Calculated properties

compound	space group	method	computed lowest direct bandgap [eV]
SnNb2O7	Cc	r2SCAN+rVV10	2.42
CoMoF7	P1	r2SCAN+U+rVV10	1.75
MgFeHfVO6	R3	r2SCAN+U	1.30
Zn2Os2O7	I4122	HSE06 hybrid DFT	1.51